{"formula": "gas-phase protolysis YCp3 + HI → YCp2I + CpH", "xc": "transition-state theory with Eckart tunneling on PW6B95-D3(BJ)//ωB97X-D3(BJ)", "remark": "the same calculation in ωB97M-V missed its lab check on rates", "log10 of the rate constant in cm³ molecule⁻¹ s⁻¹ (100 °C, high-pressure limit)": -12.2, "log10 of the rate constant in cm³ molecule⁻¹ s⁻¹ (200 °C, high-pressure limit)": -12.4, "log10 of the rate constant in cm³ molecule⁻¹ s⁻¹ (300 °C, high-pressure limit)": -12.6, "log10 of the rate constant in cm³ molecule⁻¹ s⁻¹ (400 °C, high-pressure limit)": -12.6}
{"formula": "pristine Ag(111) slab", "case": "band of the rock of CH3 bonded to N (the 2nd highest in wavenumber of 3 such; 2 modes per cell) at the reacting site after the step SiMe3(NMe2) → SiMe3* + NMe2*, 1.2 nm² per periodic cell", "xc": "rev-vdW-DF2", "remark": "such values missed their lab check in r2SCAN+rVV10; the product may have lower forms", "harmonic wavenumber (intensity-weighted mean) [cm-1]": 1070}
{"formula": "amorphous In-Ga-O with In:Ga = 1:2", "case": "O atom (bonded to 2 In and 1 Ga; 3.02 Å from the defect) at an O vacancy holding one H (charge +1; as H on metal; the missing O was bonded to 3 Ga; nearest metals Ga at 1.9 Å, Ga at 1.9 Å, Ga at 2.6 Å, In at 3.2 Å and Ga at 3.3 Å)", "xc": "LAK on r2SCAN geometries", "remark": "such values missed their lab check; a learned potential made the glass", "quadrupole coupling C_Q of ¹⁷O [MHz]": 5.23}
{"formula": "β-Ga2O3", "sg": "C2/m", "case": "C on O's site next to Zn on Ga's site, charge 0, at a 3-fold site of O and a 4-fold site of Ga, C1 symmetry", "xc": "DFT (r2SCAN)", "bond length C-O (at the defect) [Å]": 1.482, "net spin moment [μB]": 1}
{"formula": "low quartz (silicon(IV) oxide)", "case": "S_O-Zr_Si associate, charge +1, spin 1/2, about C1 symmetry, nucleus: Zr with 5 O at 1.90 to 2.57 Å and 1 S at 2.75 Å, part of the defect, 2.75 Å from the atom with the most spin", "xc": "PBEsol on HSE06 geometries", "quadrupole coupling eQVzz/h of ⁹¹Zr [MHz]": -79.2, "net spin on the atom (in its Voronoi cell) [electrons]": -0.010}
{"formula": "initially clean asymmetric-dimer Si(100)-p(2×2) with HBr added to a coverage of 6.8 × 10¹⁴ cm⁻²", "case": "recoil ejection of Br from the surface, kick along the outward normal to the Br atom, which has 1 Br-Si bond to the surface and is outermost, 1.18 nm² cell at 0 K, one trajectory after a recoil of 4.076 eV, the departing fragment being the kicked atoms with any ligands that hung on them, less any that have broken away", "xc": "r2SCAN molecular dynamics", "remark": "may be off, as the trajectory didn't conserve energy well", "greatest force pulling the departing fragment back [eV/Å]": 2.27, "rise of the departing fragment at the greatest force [Å]": 2.62}
{"formula": "wurtzite AlN", "sg": "P63mc", "case": "Ca on Al's site next to Hf on Al's site, charge -1, spin 1/2, about C1 symmetry, nucleus: Ca with 4 N at 2.19 to 2.24 Å, part of the defect, 3.11 Å from the atom with the most spin", "xc": "PBEsol on HSE06 geometries", "quadrupole coupling eQVzz/h of ⁴³Ca [MHz]": 1.35, "net spin on the atom (in its Voronoi cell) [electrons]": 0.052}
{"formula": "surface step ZrBr4* + AlH3* → AlH3Br* + ZrBr3* at the Al-terminated (110) facet of D0_23-type ZrAl3", "xc": "harmonic transition-state theory on r2SCAN+rVV10//rev-vdW-DF2", "remark": "the same calculation in rev-vdW-DF2 missed its lab check on barriers; the barrier may be too low, as DFT didn't follow the whole path; a much lower path may exist", "log10 of the forward rate constant in s⁻¹ (200 °C, per site at unit coverages)": -3.5, "log10 of the forward rate constant in s⁻¹ (300 °C, per site at unit coverages)": -0.6, "log10 of the forward rate constant in s⁻¹ (400 °C, per site at unit coverages)": 1.3, "log10 of the backward rate constant in s⁻¹ (300 °C, per site at unit coverages)": 5.5}
{"formula": "α-aluminum(III) oxide", "sg": "R-3c, rhombohedral", "case": "Ge_Al-N_O associate, charge -1, spin 1/2, about C1 symmetry, nucleus: N with 1 Ge at 1.79 Å and 3 Al at 1.84 to 1.93 Å, part of the defect, 1.79 Å from the atom with the most spin", "xc": "r2SCAN on HSE06 geometries", "remark": "this charge is never the stable one", "quadrupole coupling eQVzz/h of ¹⁴N [MHz]": 1.97, "net spin on the atom (in its Voronoi cell) [electrons]": 0.098}
{"formula": "MoBr4 on Si-terminated tetragonal MoSi2(112) with 16.9 preadsorbed Si atoms/nm²", "case": "slab cell with a surface area of 1.24 nm²", "xc": "rev-vdW-DF2", "remark": "the surface itself rearranges; the layer rearranges into a lower form than its reference; an adsorbed state may be short-lived; the layer has a lower arrangement that the search missed", "net Bader charge on the adsorbate [e]": -1.04, "work function change on adsorption [eV]": 0.47, "highest harmonic wavenumber of the adsorbate [cm-1]": 254}
{"formula": "substitutional Ga at the Ti site 3.1 Å below the Si/Ti-terminated TiSi(210) surface", "case": "a > c > b, Ga off-site after relaxation", "xc": "rev-vdW-DF2", "height of Ga above the clean surface's top atoms [Å]": -2.30, "displacement of Ga from the lattice site [Å]": 0.89, "distance from Ga to the nearest Si [Å]": 2.54, "distance from Ga to the nearest Ti [Å]": 2.57, "Bader charge of Ga [e]": -0.06, "largest displacement of a host atom [Å]": 0.75}
{"formula": "SiH2Cl2(ads) → SiH2Cl(ads) + Cl(ads) on Mo3Si(110) (Si termination, Br precoverage 7.4 nm⁻²)", "case": "slab cell with a surface area of 1.35 nm²", "xc": "harmonic transition-state theory on RPBE//rev-vdW-DF2", "log10 of the backward rate constant in s⁻¹ (300 °C, per site at unit coverages)": 4.9, "log10 of the reaction probability per collision from the gas (300 °C, if the layer doesn't block it)": -36.3}